a-InGaZnO₄ at a low density of 5.24 g/cm³, Zn atom (neighbours O at 1.92, 1.96, 2.04 and 2.21 Å; nearest metal Zn at 2.87 Å; 3.07 Å from the defect) at an O vacancy (charge +2; the missing O was bonded to 2 In and 2 Zn; nearest metals Zn at 2.3 Å, Zn at 3.1 Å, In at 3.1 Å and In at 3.2 Å) / LAK on r²SCAN geometries (remark: such values missed their lab check; a learned potential made the glass) / ⁶⁷Zn quadrupole coupling constant (C_Q) -25.6 MHz / quadrupolar asymmetry 0.25
non-crystalline In–Ga–Zn oxide with [In]:[Ga]:[Zn] = 5:1:6, Zn atom (bonded to 5 O at 1.99 to 2.10 Å), quenched sample no. 3, free of defects / r²SCAN with semicore states (remark: such values missed their lab check; a learned potential made the glass) / ⁶⁷Zn quadrupole coupling constant (C_Q) 23.6 MHz